Computed values

crystal; symmetry; theory; atomic volume [Å^3/atom]
GaNiSi; F-43m; DFT (r2SCAN); 13.8